amorphous-phase InGaZnO4, O atom (of a hydroxyl; neighbours Ga at 1.91 Å (which has 5 O), In at 2.27 Å (6 O), In at 2.57 Å (6 O); H at 0.982 Å; 0.98 Å from the defect) at interstitial H (charge +1; as a hydroxyl; nearest metals Ga at 2.4 Å, In at 2.5 Å, In at 2.7 Å, In at 2.9 Å and In at 3.0 Å), broadened by 1 eV, energy scale aligned to the experimental peak of ZnO by r2SCAN with a full core hole (remark: not checked against measurements; a learned potential made the glass) -> O K-edge XAS peak cross-section (1st of 4 peaks) 1.06 Mb, O K-edge absorption cross section at the 2nd of 4 peaks 1.07 Mb, O K-edge XANES intensity at the top of peak 3 of 4 (as a cross section) 0.63 Mb, oxygen K-edge X-ray absorption cross section at peak 4 of 4 0.63 Mb